- OH-terminated amorphous HfO₂ (6.7 OH nm⁻²), reaction O-H* + HfCp(OMe)3 → O-Hf(OMe)3* + CpH (HfCp(OMe)3 = (cyclopentadienyl)trimethoxohafnium) at a full inhibitor layer of acetic acid (bound by AcOH + OH* → C2H3O2* + H2O; 6.7 per nm²), less one molecule per cell,, 1.19 nm² supercell: r2SCAN+rVV10 (remark: not checked against measurements; a surface atom is drawn up, over an unknown barrier; one patch of a glass that a learned potential made) reaction energy (from the separated reactants to the adsorbed products) -0.44 eV, reaction energy (from the separated reactants to the separated products) -0.28 eV